CoPtSe4 (space group P2/m), sheet, 3 layers by hybrid DFT (HSE06) -> electron work function 5.94 eV
SnMg$_{3}$STe$_{3}$ (space group Cm) by OFR2 -> direction-averaged hole mass m$_{h}$ (harmonic mean) 0.370 m₀, median energy of optical transitions 3.466 eV